Computed values

r2SCAN meta-GGA gives BaGe3O4 (P-62c) a G-modulus of 24 GPa and an elastic modulus (E) of 61 GPa. r2SCAN+rVV10 predicts that AgHg2GaSe4 (I-4) has a G-modulus of 14 GPa and an elastic modulus (E) of 38 GPa. r2SCAN meta-GGA predicts that rutile (titanium dioxide) has a G-modulus of 121 GPa and an elastic modulus (E) of 309 GPa. Experimentally, TiO2 (P42/mnm) has a shear modulus of 111 GPa (rutile) and a Young's modulus of 283 GPa (rutile, ceramic). r2SCAN meta-GGA predicts that CoSiO3 (Pbca) has a G-modulus of 59 GPa and an elastic modulus (E) of 149 GPa.